Relaxed structures from a DFT study of interstitial O at the Ga core of the 90° Shockley partial in GaAs (F-43m)

They can include metastable forms and reference structures, such as a clean host or a free molecule. Learned potentials proposed many of the starting structures, and made any amorphous part.

The defect in the dipole's cell (As288Ga288O, charge +2), relaxed in r2SCAN:
577
Lattice="19.6274 -19.6999 0.0151 21.968 19.6999 -0.0305 0 0 16.0337" pbc="T T T"
Ga 22.701 -15.99 0.016
As 15.675 -13.533 0.013
As 22.61 -13.534 0.011
Ga 17.994 -12.711 0.011
Ga 24.883 -12.662 0.018
As 10.978 -10.255 0.022
As 17.966 -10.251 0.007
As 24.868 -10.223 0.009
Ga 13.314 -9.434 0.009
Ga 20.284 -9.434 0.006
Ga 27.17 -9.419 0.004
As 20.323 -6.974 0.003
As 27.196 -6.977 0.006
Ga 15.706 -6.151 0.002
Ga 29.503 -6.199 0.019
Ga 8.591 -6.125 0.016
Ga 22.64 -6.149 0.002
As 8.498 -3.663 0.012
As 15.842 -3.692 -0.002
As 22.766 -3.689 -0.005
As 29.562 -3.743 0.011
Ga 3.813 -2.863 0.009
Ga 18.204 -2.874 0
As 3.474 -0.409 0.05
As 18.586 -0.432 0.006
Ga 1.117 0.42 0.003
Ga 7.894 0.459 0.044
As 35.442 2.825 0.002
As 21.157 2.877 -0.004
As 14.369 3.008 0.003
Ga 23.487 3.716 -0.008
Ga 37.752 3.71 -0.013
Ga 16.654 3.763 0.001
As 30.6 6.105 0.029
As 16.716 6.193 0.007
As 23.587 6.169 -0.004
Ga 19.012 7 -0.003
Ga 25.917 6.981 0
Ga 32.936 6.956 -0.002
As 12.13 9.421 -0.008
As 19.026 9.443 0.002
As 25.948 9.441 -0.004
Ga 14.429 10.211 0.028
Ga 21.324 10.27 -0.008
Ga 28.272 10.261 0.008
As 21.283 12.724 -0.012
As 28.244 12.727 -0.008
Ga 16.688 13.465 -0.011
Ga 23.585 13.547 -0.016
As 23.477 16.003 -0.028
Ga 18.848 16.799 -0.023
Ga 30.587 3.62 0.082
As 14.403 12.646 0.068
Ga 31.872 -3.017 0.213
Ga 13.903 0.627 0.26
As 32.429 -0.628 0.721
Ga 11.65 0.617 1.318
As 34.72 -0.62 1.737
As 12.242 -3.566 1.88
As 28.794 -0.475 1.945
Ga 24.358 0.433 1.926
As 10.97 2.935 1.918
As 16.976 -16.818 2.01
Ga 19.277 -15.984 2.016
As 19.162 -13.532 2.013
As 26.036 -13.499 1.998
Ga 14.466 -12.749 2.02
Ga 21.464 -12.71 2.013
As 14.464 -10.267 2.02
As 21.433 -10.256 2.009
As 28.299 -10.25 1.997
Ga 30.609 -9.502 2.005
Ga 9.816 -9.392 2.029
Ga 16.798 -9.442 2.014
Ga 23.731 -9.424 2.014
As 30.603 -7.078 2.01
As 16.844 -6.975 2.016
As 23.765 -6.973 2.007
As 9.827 -6.897 2.016
Ga 19.18 -6.16 2.01
Ga 26.07 -6.167 2.007
Ga 12.176 -6.056 1.958
As 5.024 -3.667 2.023
As 19.317 -3.7 2.012
As 26.166 -3.712 1.998
Ga 35.104 -3.038 2.005
Ga 21.655 -2.857 1.999
Ga 28.472 -2.932 2.012
Ga 14.685 -2.818 1.974
As 15.235 -0.407 2.024
As 22.012 -0.412 1.973
Ga 17.524 0.421 2.01
Ga 39.279 0.431 1.964
As 4.227 2.875 1.999
As 17.729 2.874 2
As 24.646 2.879 1.985
Ga 34.151 3.573 2.006
Ga 20.035 3.708 2
Ga 27.018 3.676 1.995
Ga 6.474 3.763 1.975
Ga 13.208 3.839 1.967
As 27.091 6.144 1.998
As 34.097 6.074 1.994
As 13.27 6.25 2.006
As 20.133 6.16 2.001
Ga 29.438 6.946 2.039
Ga 8.691 7.023 1.958
Ga 15.577 6.994 2.009
Ga 22.443 6.994 2
As 15.582 9.425 2.026
As 29.462 9.434 2.012
As 22.474 9.45 1.999
Ga 17.873 10.246 2.006
Ga 24.789 10.275 1.999
As 17.833 12.691 2.005
As 24.761 12.736 1.993
Ga 20.118 13.527 1.993
Ga 27.078 13.57 1.999
As 20.008 15.98 1.98
Ga 22.287 16.819 1.975
As 21.975 19.277 1.973
Ga 32.888 -6.302 2.115
Ga 7.343 -2.794 2.057
Ga 4.645 0.431 2.056
As 31.707 2.772 2.135
As 32.853 -3.873 2.238
As 7.037 -0.335 2.18
Ga 31.037 0.397 2.451
As 11.756 -0.344 3.674
Ga 11.188 -2.746 3.938
As 38.066 -0.433 3.897
Ga 27.658 0.409 3.902
Ga 35.685 0.414 3.87
As 14.295 2.881 3.946
Ga 9.843 3.823 3.934
As 20.433 -16.822 4.017
Ga 22.72 -15.989 4.021
As 15.67 -13.546 4.016
As 22.611 -13.54 4.016
Ga 17.99 -12.719 4.013
Ga 24.897 -12.712 4.013
As 10.979 -10.26 4.027
As 17.967 -10.261 4.013
As 24.858 -10.269 4.012
Ga 27.154 -9.475 4.007
Ga 13.299 -9.387 4.013
Ga 20.284 -9.44 4.012
As 20.327 -6.983 4.01
As 27.155 -7.043 4.009
As 13.318 -6.892 4
Ga 29.465 -6.334 4.015
Ga 15.681 -6.13 4.013
Ga 22.639 -6.149 4.008
Ga 8.671 -6.006 4.024
As 29.46 -3.92 4.001
As 36.234 -3.771 4.028
As 15.788 -3.663 4.014
As 22.765 -3.695 4.002
As 8.7 -3.494 4.024
Ga 3.784 -2.875 4.015
Ga 18.175 -2.865 4.012
Ga 25.08 -2.87 3.999
As 3.459 -0.418 4.014
As 18.587 -0.423 4.022
As 25.361 -0.418 3.972
Ga 1.131 0.425 3.991
Ga 14.062 0.423 3.972
Ga 20.925 0.428 4.002
As 28.154 2.832 4.022
As 21.163 2.879 4
As 35.409 2.856 3.992
As 7.572 2.994 3.998
Ga 16.593 3.699 3.99
Ga 23.498 3.712 3.993
Ga 37.746 3.697 3.975
As 16.685 6.147 4.009
As 9.838 6.246 3.954
As 23.599 6.171 3.998
Ga 32.939 6.944 4.007
Ga 12.128 7.029 4.002
Ga 18.987 6.969 4.002
Ga 25.931 6.992 4
As 12.125 9.45 4.013
As 19.012 9.418 4.005
As 25.97 9.461 3.999
Ga 14.436 10.197 4.037
Ga 21.311 10.255 4.002
Ga 28.301 10.302 4.008
As 21.272 12.708 3.997
As 28.305 12.787 3.997
Ga 16.686 13.48 4.016
Ga 23.573 13.534 3.994
As 23.456 15.989 3.983
Ga 18.848 16.816 3.975
Ga 30.573 3.613 4.131
As 30.596 6.1 4.071
As 14.42 12.623 4.078
Ga 31.669 -3.046 4.242
Ga 8.049 0.603 4.294
As 31.158 -0.641 4.768
Ga 10.308 0.665 5.371
As 28.858 -0.623 5.761
As 34.778 -0.483 5.922
Ga 39.226 0.418 5.911
As 10.92 2.97 5.936
Ga 13.201 3.742 5.918
As 21.942 19.278 5.934
As 16.948 -16.827 6.011
Ga 19.256 -15.993 6.013
As 19.15 -13.539 6.019
As 26.036 -13.498 6.029
Ga 14.504 -12.706 6.019
Ga 21.454 -12.717 6.016
As 21.424 -10.263 6.018
As 28.304 -10.26 6.012
As 14.481 -10.237 6.008
Ga 30.606 -9.486 6.037
Ga 9.816 -9.395 6.03
Ga 16.812 -9.43 6.016
Ga 23.723 -9.435 6.01
As 30.601 -7.058 6.042
As 16.853 -6.968 6.008
As 23.752 -6.988 6.013
As 9.825 -6.899 6.028
Ga 19.187 -6.159 6.012
Ga 26.058 -6.2 6.013
Ga 12.164 -6.041 6.025
As 26.129 -3.755 6.011
As 4.999 -3.701 6.011
As 19.324 -3.701 6.006
Ga 28.428 -3.026 5.986
Ga 14.635 -2.869 6.046
Ga 21.662 -2.861 6.007
Ga 35.077 -2.947 6.015
Ga 7.308 -2.827 6.006
As 15.082 -0.421 6.014
As 22.008 -0.415 6.009
Ga 17.465 0.427 6.01
Ga 24.325 0.444 5.994
As 4.228 2.884 6.013
As 17.7 2.874 6.004
As 24.628 2.888 6.005
Ga 20.028 3.701 6.003
Ga 26.984 3.704 5.999
Ga 34.232 3.689 6.035
Ga 6.487 3.765 6.021
As 13.252 6.178 5.993
As 20.124 6.154 6.007
As 27.08 6.163 6.011
As 34.151 6.152 6.01
Ga 8.698 7.005 5.98
Ga 15.553 6.967 6.01
Ga 22.44 6.982 6.003
Ga 29.423 6.974 6.047
As 15.571 9.403 6.039
As 22.468 9.437 6.004
As 29.457 9.452 6.021
Ga 17.867 10.22 6.009
Ga 24.785 10.259 6.003
As 17.835 12.664 6.008
As 24.75 12.717 5.996
Ga 20.112 13.525 5.998
Ga 27.065 13.544 5.995
As 19.998 15.982 5.985
Ga 22.278 16.821 5.982
Ga 32.897 -6.294 6.093
As 12.202 -3.538 6.051
As 6.779 -0.412 6.096
Ga 4.483 0.427 6.055
As 31.907 2.823 6.149
As 32.866 -3.861 6.171
Ga 32.553 0.441 6.457
As 25.517 -0.419 7.936
Ga 27.91 0.42 7.895
Ga 35.927 0.388 7.879
As 20.412 -16.823 8.017
Ga 22.696 -15.983 8.015
As 15.674 -13.533 8.026
As 22.607 -13.529 8.019
Ga 17.993 -12.711 8.027
Ga 24.884 -12.662 8.01
As 10.978 -10.254 8.038
As 17.965 -10.25 8.025
As 24.869 -10.224 8.015
Ga 13.311 -9.425 8.016
Ga 20.283 -9.434 8.023
Ga 27.174 -9.432 8.011
As 20.323 -6.975 8.022
As 27.199 -6.987 8.019
As 13.351 -6.949 7.995
Ga 15.702 -6.161 8.019
Ga 29.503 -6.201 8.037
Ga 8.6 -6.11 8.03
Ga 22.64 -6.15 8.019
As 36.224 -3.799 8.002
As 15.838 -3.698 8.014
As 22.768 -3.69 8.015
As 29.563 -3.745 8.028
As 8.515 -3.644 8.028
Ga 3.792 -2.881 8.021
Ga 18.204 -2.878 8.013
Ga 25.089 -2.859 8.009
Ga 10.809 -2.701 7.995
As 3.365 -0.435 8.026
As 18.574 -0.433 7.997
As 38.222 -0.44 7.959
As 10.421 -0.248 7.954
Ga 1.045 0.416 8.002
Ga 7.979 0.413 8.041
Ga 20.893 0.429 7.995
Ga 14.442 0.662 8.042
As 35.44 2.824 8.017
As 7.605 2.882 8.01
As 21.152 2.877 8.008
As 28.189 2.859 7.98
As 14.284 3.031 8.001
Ga 16.639 3.747 8.013
Ga 23.486 3.716 8.007
Ga 37.749 3.709 8.001
Ga 9.831 3.783 7.96
As 30.601 6.106 8.046
As 9.831 6.21 7.99
As 16.69 6.179 8.02
As 23.586 6.168 8.012
Ga 12.129 6.974 8.004
Ga 18.998 6.983 8.013
Ga 25.918 6.981 8.016
Ga 32.937 6.955 8.015
As 12.13 9.403 8.012
As 19.013 9.428 8.018
As 25.949 9.441 8.013
Ga 14.425 10.202 8.045
Ga 21.314 10.257 8.009
Ga 28.275 10.264 8.025
As 21.271 12.711 8.004
As 28.25 12.731 8.009
Ga 16.684 13.46 8.006
Ga 23.573 13.533 8
As 23.458 15.988 7.989
Ga 18.844 16.796 7.992
Ga 30.589 3.62 8.1
As 14.401 12.639 8.086
Ga 31.873 -3.018 8.231
As 32.431 -0.629 8.738
As 34.723 -0.62 9.755
As 12.223 -3.612 9.895
Ga 24.345 0.431 9.946
As 16.972 -16.819 10.025
Ga 19.272 -15.984 10.027
As 19.161 -13.532 10.027
As 26.019 -13.479 10.002
Ga 14.467 -12.749 10.033
Ga 21.463 -12.709 10.025
As 14.463 -10.266 10.028
As 21.433 -10.256 10.024
As 28.297 -10.249 10.014
Ga 30.609 -9.508 10.022
Ga 9.812 -9.402 10.046
Ga 16.798 -9.441 10.032
Ga 23.732 -9.426 10.024
As 30.603 -7.082 10.026
As 16.841 -6.97 10.037
As 23.766 -6.976 10.022
As 9.82 -6.908 10.031
Ga 19.178 -6.158 10.028
Ga 26.071 -6.17 10.019
Ga 12.171 -6.094 9.973
As 5.001 -3.689 10.04
As 19.312 -3.695 10.03
As 26.168 -3.715 10.013
Ga 35.104 -3.039 10.022
Ga 14.649 -2.879 9.99
Ga 21.652 -2.857 10.015
Ga 28.472 -2.932 10.028
As 28.796 -0.475 9.963
As 6.823 -0.383 10.028
As 15.182 -0.433 10.033
As 21.99 -0.41 9.996
Ga 4.493 0.427 9.996
Ga 17.523 0.427 10.001
Ga 39.263 0.429 9.984
As 4.203 2.884 10.003
As 17.714 2.877 10.016
As 24.643 2.877 10
As 10.896 3.003 10.017
Ga 34.153 3.572 10.023
Ga 20.032 3.707 10.011
Ga 27.016 3.673 10.011
Ga 6.445 3.791 9.967
As 27.089 6.141 10.015
As 34.098 6.073 10.01
As 13.249 6.191 10.026
As 20.127 6.157 10.017
Ga 8.681 7.024 9.982
Ga 15.556 6.969 10.034
Ga 22.439 6.989 10.016
As 15.57 9.404 10.044
As 22.468 9.444 10.015
As 29.459 9.429 10.029
Ga 17.863 10.231 10.024
Ga 24.783 10.266 10.015
As 17.825 12.679 10.022
As 24.751 12.724 10.008
Ga 20.11 13.518 10.01
Ga 27.066 13.553 10.013
As 19.998 15.972 9.997
Ga 22.275 16.814 9.992
As 21.949 19.272 9.993
Ga 32.888 -6.305 10.132
Ga 7.313 -2.818 10.054
Ga 13.188 3.761 10.06
Ga 29.437 6.942 10.056
As 31.709 2.772 10.152
As 32.853 -3.875 10.255
Ga 10.704 0.594 10.351
Ga 31.039 0.397 10.468
As 12.111 -0.571 11.922
As 38.07 -0.432 11.927
Ga 27.654 0.408 11.917
Ga 35.688 0.414 11.893
O 9.498 0.455 11.927
As 20.422 -16.824 12.03
Ga 22.705 -15.985 12.033
As 15.671 -13.545 12.032
As 22.604 -13.538 12.032
Ga 17.992 -12.72 12.031
Ga 24.888 -12.705 12.029
As 10.979 -10.266 12.043
As 17.967 -10.261 12.031
As 24.855 -10.263 12.028
Ga 27.15 -9.469 12.022
Ga 13.304 -9.403 12.028
Ga 20.285 -9.441 12.029
As 20.327 -6.983 12.027
As 27.154 -7.038 12.024
As 13.322 -6.914 12.015
Ga 29.465 -6.333 12.029
Ga 22.639 -6.152 12.024
Ga 15.676 -6.122 12.036
Ga 8.665 -6.017 12.039
As 29.46 -3.919 12.016
As 36.234 -3.772 12.046
As 22.763 -3.697 12.018
As 15.779 -3.645 12.042
As 8.687 -3.496 12.033
Ga 3.774 -2.876 12.031
Ga 11.195 -2.891 11.997
Ga 18.166 -2.854 12.026
Ga 25.079 -2.873 12.013
As 3.429 -0.419 12.023
As 25.356 -0.421 11.986
Ga 1.109 0.422 12.01
Ga 20.875 0.428 12.017
Ga 7.67 0.677 12.028
As 28.152 2.83 12.038
As 14.326 2.913 12.025
As 21.155 2.876 12.014
As 35.411 2.856 12.01
As 7.51 3.09 12.021
Ga 16.627 3.718 12.033
Ga 23.493 3.708 12.007
Ga 37.747 3.698 11.992
Ga 9.804 3.871 12.006
As 16.691 6.158 12.033
As 23.596 6.167 12.014
As 9.81 6.281 12.005
Ga 32.939 6.94 12.024
Ga 12.121 7.014 12.027
Ga 18.994 6.975 12.023
Ga 25.928 6.989 12.016
As 12.125 9.439 12.027
As 19.013 9.421 12.023
As 25.968 9.458 12.015
Ga 21.311 10.255 12.02
Ga 28.299 10.296 12.025
As 21.27 12.708 12.014
As 28.3 12.782 12.013
Ga 16.685 13.478 12.034
Ga 23.57 13.533 12.01
As 23.449 15.987 11.999
Ga 18.847 16.816 11.994
As 18.511 -0.406 12.064
Ga 14.273 0.48 12.097
Ga 30.572 3.611 12.147
As 30.595 6.097 12.088
Ga 14.434 10.193 12.056
As 14.419 12.62 12.095
Ga 31.67 -3.046 12.258
As 31.158 -0.641 12.785
Ga 10.682 0.555 13.482
As 28.857 -0.623 13.775
As 34.778 -0.482 13.942
Ga 39.241 0.42 13.942
As 10.933 2.958 13.948
As 16.951 -16.825 14.031
Ga 19.261 -15.995 14.035
As 19.152 -13.541 14.039
Ga 14.506 -12.708 14.038
Ga 21.456 -12.719 14.039
As 21.425 -10.265 14.036
As 14.483 -10.24 14.03
As 28.296 -10.232 14.036
Ga 30.606 -9.48 14.049
Ga 9.813 -9.403 14.046
Ga 16.812 -9.428 14.032
Ga 23.724 -9.438 14.032
As 16.853 -6.965 14.025
As 23.752 -6.99 14.031
As 9.822 -6.909 14.045
Ga 19.187 -6.153 14.027
Ga 26.056 -6.198 14.03
As 26.128 -3.754 14.026
As 5.005 -3.689 14.024
As 19.319 -3.695 14.019
Ga 28.428 -3.026 14.001
Ga 21.656 -2.86 14.021
Ga 35.078 -2.945 14.033
Ga 7.315 -2.813 14.017
As 21.987 -0.413 14.017
Ga 4.499 0.425 14.042
Ga 24.31 0.443 14.004
As 4.202 2.883 14.03
As 17.72 2.871 14.037
As 24.622 2.886 14.02
Ga 13.225 3.749 14.029
Ga 20.035 3.701 14.023
Ga 26.98 3.701 14.014
As 13.256 6.184 14.017
As 20.131 6.156 14.026
As 27.077 6.16 14.028
As 34.152 6.151 14.028
Ga 8.681 7.042 14.021
Ga 15.56 6.971 14.041
Ga 22.443 6.985 14.02
As 22.472 9.441 14.021
As 29.453 9.447 14.038
Ga 17.87 10.225 14.029
Ga 24.788 10.263 14.019
As 17.838 12.668 14.026
As 24.754 12.723 14.012
Ga 20.116 13.53 14.017
Ga 27.069 13.552 14.011
As 20.003 15.987 14.003
Ga 22.284 16.826 14.003
As 21.967 19.284 13.978
As 26.021 -13.469 14.057
As 30.602 -7.053 14.055
Ga 32.898 -6.291 14.109
Ga 12.178 -6.103 14.056
As 12.249 -3.622 14.083
Ga 14.658 -2.793 14.076
As 6.819 -0.373 14.055
Ga 17.398 0.425 14.107
Ga 34.233 3.689 14.053
Ga 6.437 3.801 14.065
Ga 29.42 6.97 14.064
As 15.574 9.407 14.057
As 32.867 -3.858 14.188
As 15.027 -0.342 14.24
As 31.907 2.823 14.167
Ga 32.552 0.442 14.475
As 10.163 -0.405 15.706
As 25.515 -0.418 15.944
Ga 27.908 0.42 15.908
Ga 35.929 0.39 15.898
As 20.418 -16.825 16.042
As 13.361 -6.963 16.034
As 36.228 -3.795 16.019
Ga 25.087 -2.859 16.024
Ga 10.814 -2.804 15.959
As 38.226 -0.437 15.98
Ga 20.894 0.43 16.017
As 7.614 2.918 16.019
As 28.187 2.859 15.996
Ga 9.864 3.789 15.982
As 9.836 6.219 15.995
Ga 12.132 6.997 16.019
